Computed values

BiAlB2O6 (space group C2), Cd substituting for Al, 1 in 4 | WC | total spin moment m_s of the cell: 1 Bohr magnetons | max. atomic spin moment m_s: 0.246 Bohr magnetons
triclinic AgSe2O5 (space group P-1), Cd_Ag defect, 1/4 substitution | rVV10 (remark: doubtful) | total spin moment m_s of the cell: 1 Bohr magnetons | max. atomic spin moment m_s: 0.299 Bohr magnetons
monoclinic MnIn2S2Se2 (space group C2), Va_S (q = 0) defect, supercell size: 35 atoms | PBEsol | total spin moment m_s of the cell: 25 Bohr magnetons | max. atomic spin moment m_s: 4.114 Bohr magnetons
trigonal cadmium mercury zinc selenide Cd4HgZn3Se8 (space group P3m1) | r²SCAN | unit cell dimension a: 4.201 Å | c-axis length: 27.84 Å
rhombohedral Cd4Hg3S6Se (space group R3m), Va_S (q = 0) defect (site 1 of 6), 42-atom supercell, referenced to the pure elements | r²SCAN+D3(BJ) | formation energy E_f: 3.2 eV
Ti6In6PN2 (space group C2/m) | r²SCAN | average distance from N to its 6 nearest neighbors: 2.122 Å | average distance from P to its 6 nearest neighbors: 2.345 Å
monoclinic rhodium cobalt selenide Rh2CoSe6 (space group C2/m) | PBEsol (remark: without LO-TO splitting) | maximum zone-center phonon frequency (no LO-TO splitting): 287 cm-1
rhombohedral intermetallic FeCo2Ni (space group R3m), Ga_Ni defect, Ga doping level: 25% | PBEsol+DMFT | highest long-lived on-site d-electron moment in the paramagnetic (PM) phase: 1.568 Bohr magnetons | largest instantaneous d-electron local moment: 2.282 Bohr magnetons
tetragonal intermetallic Y5Pd4In (space group P4/mmm), (1 0 1) facet, 6.9 Å slab | PBEsol | average DOS within approximately ±0.2 eV of the Fermi level: 0.731 states/eV per atom
CsBiSSe (space group R3m) | PBEsol | conduction-band effective mass: 0.19 m0
HfCo4Al3 (space group P4/mmm) | PBEsol | unit cell dimension a: 4.104 Å | c-axis length: 5.826 Å
RhPtPd4 (space group C2/m), (001) surface, 12.6 Å film | HSE12 | WF: 4.8 eV
Zr4PtCu (space group P4/mmm), neutral Zr vacancy (14-fold site), 24-atom cell | PBEsol | average DOS within approximately ±0.4 eV of the Fermi level: 0.888 states/eV per atom
ZrVSnSe6 (space group Cm), sheet, 2 layers | r²SCAN | calculated E_gap: 0.0 eV
tetragonal zirconium titanium carbide ZrTi2C3 (space group I4/mmm) | r²SCAN+SOC | average DOS within approximately ±0.4 eV of the Fermi level: 0.138 states/eV per atom
tetragonal RaAgPoF (space group P4/nmm), (1 0 0) facet, 9.4 Å slab | N12 | ionization potential: 3.3 eV